Calculated properties

r2SCAN+rVV10 predicts that HOAc on an otherwise adsorbate-free Pt(111) facet (not dissociated, surface concentration 0.94E14 cm-2) has a shortest interfacial O-Pt bond, adsorbate O to substrate Pt of 2.16 Å, a largest change in d(C–O) from the free to the adsorbed molecule of -0.051 Å, a largest change in d(O–H) from the free to the adsorbed molecule of 0.033 Å and a largest C-C bond length change upon adsorption of -0.006 Å.

PBE0-D3(BJ)//ωB97X-D3(BJ) predicts that the gas-phase dissociation Zr(NEtMe)3 → Zr(NEtMe)2 + NEtMe (remark: not checked against measurements; a ground state's spin is unsure) has a bond dissociation energy at 0 K of 3.74 eV.

optB88-vdW//rev-vdW-DF2 gives the (210) TiSi surface (space group No. 62) (outer planes as cut: Ti2/Ti2/Si2/Si2 at depths of 0.0/0.5/0.6/2.3 Å, axes: 6.5 × 3.6 × 5.0 Å) (remark: not checked against measurements) a vacuum work function of 3.73 eV.

r2SCAN+rVV10 predicts that H<sub>2</sub>S on a fluorinated bixbyite In<sub>2</sub>O<sub>3</sub>(111) slab with 3.4 F in bridging sites per nm² (coverage 0.56 per nm², reacted: split into SH (on In) and H (on O), 1 S-H bond opened) (remark: not checked against measurements; other products may be lower) has an E<sub>ads</sub> for reactive adsorption from the gas phase (negative if exothermic) of -1.08 eV.

r2SCAN+rVV10 predicts that the etch step (*Ge)3GeF + F2(g) → (*Ge)2GeF2 + *GeF (F2 breaking the Ge-Ge back bond) on Ge(111) with a monolayer of H (one on each outermost Ge atom) (periodic slab with a lateral area of 1.25 nm²) (remark: not checked against measurements) has a product energy minus the sum of the isolated reactant energies of -5.72 eV.

rev-vdW-DF2 predicts that a vacancy of Mo beside an adatom of H in free-standing monolayer 2H-MoTe2 (remark: the same atoms are lower as another defect; not checked against measurements) has a formation energy when neutral (from H2 gas and bcc Mo) of 3.85 eV.

PBEsol on HSE06 geometries gives the (V<sub>O</sub>–Hf<sub>Si</sub>) defect complex in α-quartz SiO<sub>2</sub> (space group No. 154) (charge -1, spin 1/2, about C1 symmetry, nucleus: O with 2 Si at 1.59 to 1.68 Å, 3.82 Å from the atom with the most spin) (remark: a lower, rearranged state exists) an isotropic part of the ¹⁷O hyperfine tensor of -25.3 MHz, an axial component of the ¹⁷O hyperfine tensor, (A∥ − A<sub>iso</sub>)/2 of -2.34 MHz, a C<sub>Q</sub>(¹⁷O) of -4.63 MHz and a Voronoi atomic spin population ρ of 0.024 electrons.

RPBE on rescaled r2SCAN geometries gives a free-standing 0.75 nm thick (110) film of CoSi2 (space group Fm-3m) (4 atomic layers, with 5 N atoms/nm² adsorbed in an ordered layer on the top face) (remark: not checked against measurements) a nitrogen adsorption energy ΔE<sub>ads</sub> per adatom (referenced to ½ N<sub>2</sub>, negative if favorable, without zero-point correction) of 0.26 eV.

r2SCAN meta-GGA predicts that an O atom (bonded to 2 In and 2 Zn; 2.78 Å from the defect) at an O vacancy holding one H (charge -1; as H on metal; the missing O was bonded to 1 In and 2 Ga; nearest metals Ga at 1.5 Å, Zn at 1.6 Å, Zn at 2.3 Å, Ga at 2.5 Å and Ga at 3.0 Å) in amorphous InGaZnO4 (remark: not checked against measurements; a learned potential made the glass; metals trap two of the electrons, and in HSE06 such forms are almost never as stable as charge +1; without the cell's charged background, about 0.2 eV higher per unit of positive charge; with the core hole its sign may differ) has a ΔE<sub>B</sub>(O 1s, initial state) with respect to the pristine-film O average of -0.32 eV and an O 1s BE shift (initial state only, same atom, defective minus pristine) of -0.40 eV.

r2SCAN+rVV10 gives magnesium substituted on the hafnium site at the 180° domain wall on (010) in ferroelectric Pca2_1 Hf<sub>0.5</sub>Zr<sub>0.5</sub>O<sub>2</sub> (wall preserving the tetragonal pattern and polar-layer registry, alternating cation layers stacked along c, defect of charge -2 at (0, 0, 0) in the nonpolar parent cell, one per 53 Å² of wall) (remark: not checked against measurements; uncorrected for its images' field, which can attract the wall) a magnitude of the energy change of the defect from one domain to the other of 0.000 eV.

PW6B95-D3(BJ)//ωB97X-D3(BJ) predicts that the gas-phase protolysis Pt(MeCp)(CH3)3 + HCl → Pt(MeCp)(CH3)2Cl + CH4 (remark: the same calculation in ωB97M-V missed its lab check on transition metals' reaction enthalpies) has a molar reaction enthalpy Δ<sub>r</sub>H at T = 298 K of -81.3 kJ mol⁻¹.

RPBE ΔSCF on r2SCAN+rVV10 geometries predicts that a C atom (bonded to 3 H and Al) of intact adsorbed AlMe2Cl on bare TiN(100) surface (coverage 0.86 × 10¹⁴ cm⁻²) (remark: its lab check passed, but had no case like this) has a C 1s binding energy (referenced to the Fermi level, calibrated to one measured line) of 284.43 eV.

r2SCAN + transition-state theory with r2SCAN vibrations gives the Mo adatom on Al/Mo-terminated A15 Mo3Al(100) (most stable bulk-truncated termination) (remark: this method missed its lab check on pure metals' adatoms; a lower path may exist; may include the magnetism of the slab's underside; uses lower magnetic states in which it wasn't relaxed; this ideal face wouldn't be stable in equilibrium) a log₁₀ defect diffusivity (cm²/s) at 300 °C along the slower of two perpendicular in-plane axes of -21.6, a base-10 logarithm of the surface mass diffusivity δD in cm³/s for the stoichiometric crystal at 100 °C, along the slower of two orthogonal in-plane directions of -48.6, a base-10 logarithm of the surface mass diffusivity δD in cm³/s for the stoichiometric crystal at 300 °C, along the slower of two orthogonal in-plane directions of -35.2 and a base-10 logarithm of the surface mass diffusivity δD in cm³/s for the stoichiometric crystal at 400 °C, along the slower of two orthogonal in-plane directions of -31.5.

ωB97X-D3(BJ) gives gaseous Ti(NMe2)(OH)⁺ (doublet, cation of: (dimethylamido)(hydroxo)titanium) a Hirshfeld charge on Ti of 0.93 e, a Hirshfeld group charge q(NMe₂) of 0.18 e, a Hirshfeld charge on the OH ligand of -0.11 e, a Hirshfeld spin on Ti of 1.02, an integrated spin density on the dimethylamido moiety (Hirshfeld partitioning) of -0.02 and a Hirshfeld spin on the coordinated OH group of 0.01.

PBE0-D3(BJ) on r2SCAN+rVV10 geometries gives the reaction Si-C + H2O → Si-OH + H-C of one molecule with one Si-C bond in SiOCN (amorphous, 11 at% H, model formula Si<sub>40</sub>O<sub>40</sub>N<sub>18</sub>C<sub>10</sub>H<sub>14</sub>) (at the bond giving the lowest saddle point located) (remark: barely checked against measurements; the glass is a bond-switching model; probably about 0.2 eV too low, to judge by coupled cluster on molecules) a ΔE‡ relative to the molecule's lowest minimum beside the bond of 1.04 eV.

r2SCAN+rVV10 predicts that SiMe3(NHSiMe3) adsorbed on bare Ru(0001) (not dissociated, surface concentration 0.99E14 cm-2) (remark: at best metastable, as a reacted form is lower in r2SCAN+rVV10) has a shortest interfacial H-Ru bond, adsorbate H to substrate Ru of 2.02 Å, a largest change in d(C–H) from the free to the adsorbed molecule of 0.032 Å and a largest change in d(Si–C) from the free to the adsorbed molecule of 0.013 Å.